compound; symmetry; system; theory; remark; result
amorphous InGaZnO_x (In/Ga/Zn molar ratio 1/2/1); -; "O atom (neighbours Ga at 1.83 Å (which has 3 O), Ga at 1.87 Å (4 O), Zn at 2.02 Å (4 O); 3.07 Å from the defect) at an O vacancy (charge +1; the missing O was bonded to 3 Ga; nearest metals Ga at 1.7 Å, Ga at 1.9 Å, Ga at 2.6 Å, Ga at 3.4 Å and Zn at 3.4 Å)"; HSE06 on r²SCAN geometries; "a learned potential made the glass; this form is never the stable one in HSE06"; "net s spin on the atom (in its PAW sphere) 0.004 electrons; net p spin on the atom (in its PAW sphere) 0.068 electrons"
ordered Hf0.5Zr0.5O2; Pc, monoclinic; Al-vacancy pair (Al_{Zr}–v_{O}), an ordered alloy, in its lowest form at each charge; HSE06; not checked against measurements; "lowest principal value of the elastic dipole (positive if it expands the crystal) (charge -1, Fermi level at the valence band top) -14.8 eV; middle principal value of the elastic dipole (positive if it expands the crystal) (charge -1, Fermi level at the valence band top) -10.7 eV; highest principal value of the elastic dipole (positive if it expands the crystal) (charge -1, Fermi level at the valence band top) 0.3 eV"